Computed values

1. HfZrTi₂Se₈, nanosheet, uniaxially strained in-plane by +1%, normal to a shortest lattice vector: N12-SX ionisation energy 5.65 eV
2. Pd2Ni2Al (space group I4/mmm): DFT-r2SCAN E_f -0.39 eV per atom